When P substituting for O in Cs3MoO3F3 in R3 (1 in 9) is calculated with r²SCAN+D3(BJ), the net spin moment of the cell is 1 μB and the largest spin moment on one atom is 0.501 μB.